1. YRhTeO₆ in P3̄1c, at 300 K: r2SCAN size of cubic forces relative to harmonic forces in per cent for classical thermal motion 13, percentage of the inverse lifetime of heat-carrying phonons due to four-phonon collisions 3, wave-like tunneling share of κ_L in percent 2
2. CaTi4O9 in P4/n, electrons: HSE06+SOC thermoelectric power at 600 K and a carrier density of 1e+18 cm⁻³ -679 μV K⁻¹, thermoelectric power at 600 K and a carrier density of 1e+19 cm⁻³ -480 μV K⁻¹, thermoelectric power at 600 K and a carrier density of 1e+20 cm⁻³ -283 μV K⁻¹, thermoelectric power at 600 K and a carrier density of 1e+21 cm⁻³ -96 μV K⁻¹